Computed values

Crystal & Space group & Case & Theory & Remark & Result \\
\hline
wurtzite gallium(III) nitride & P63mc & complex of interstitial N and a substitutional Fe impurity at the Ga site, charge -1, spin 3/2, about Cs symmetry, nucleus: Fe with 5 N at 1.91 to 2.10 Å, part of the defect and with the most spin & PBEsol on HSE06 geometries & transition-metal guests' couplings missed their lab check; the orbital term is left out, and may be large & isotropic ⁵⁷Fe hyperfine coupling a -11.8 MHz; axial ⁵⁷Fe hyperfine coupling b (A∥ = a + 2b) -6.65 MHz \\
interstitial oxygen near the interface between amorphous ZrO2 and the underlying amorphous Al2O3 & - & distance to interface 1 = 5.3 Å, in a-ZrO2, CN(Zr) = 3 at q = +2, CN(Zr) = 3 at q = -2 & HISS & one site in one model; shallow levels aren't counted; the defect moves or rebonds away from this site; its depth differs with its charge & stable charge with the Fermi level at the VBM of amorphous ZrO2 2 e; stable charge with the Fermi level at the CBM of amorphous ZrO2 -2 e \\
fluorite calcium difluoride & - & substitutional P impurity at the Ca site & DD-RSH-CAM & this charge state isn't settled & displacement of the P atom from the lattice site (charge +1) 0.02 Å; displacement of the P atom from the lattice site (charge 0) 0.21 Å \\
H2_ad on the iridium (111) facet already bearing Cp ligands at a surface density of 2.5 nm⁻² & - & 1.61 nm² of surface per periodic cell & rev-vdW-DF2 & this method missed its lab check on clean surfaces; the clean surface's cell may differ in width & change in adsorption energy from the clean surface (positive if weaker) -0.07 eV \\